At the PBEsol level, Ti4CrMoN6 in #12 shows an average distance from Cr to its 6 nearest neighbors of 2.065 Å and an average distance from Mo to its 6 nearest neighbors of 2.152 Å.

According to PBEsol, Ta3Cr2NbC6 in #25 has an average distance from Cr to its 6 nearest neighbors of 2.151 Å.